Calculated properties

MACE-MPA-0 (machine-learned potential) run on trigonal Co-Pt compound Co2Pt (space group P-3m1), +2% biaxial strain in the (0001) plane finished: strain energy Es = 14.18 meV/atom, mean biaxial stress (tension positive) = 8.278 GPa
AM05 run on α-Pt2Si (remark: doubtful: it includes the strain energy of another functional's geometry) finished: formation energy = -0.76 eV/atom; vs experiment: formation enthalpy = -213 kJ/mol, or -0.737 eV/atom (298 K)